Calculated properties

PBE run on Au3RbS2 (space group C2/m), uniaxially strained by -2.25% along [010], zero transverse strain (remark: doubtful) finished: hole conductivity effective mass (directional harmonic mean) = 0.370 m0
r2SCAN+D3(BJ) run on GaTe, two-dimensional structure finished: mean 2D Young's modulus = 65.69 N/m